At the r2SCAN level, AgAu2InSb2 (space group P-4m2, #115) shows an electronic density of states near the Fermi level (within about 0.4 eV) of 0.345 states/eV per atom.

According to r2SCAN, the (10-10) surface of FeCoSi (space group P-62m) (5.1 Å film) has an electronic density of states near the Fermi level (within about 0.2 eV) of 0.808 states/eV per atom, a spin polarization P close to the Fermi level of -50.80 % and a largest local magnetic moment (spin contribution) of 2.882 Bohr magnetons.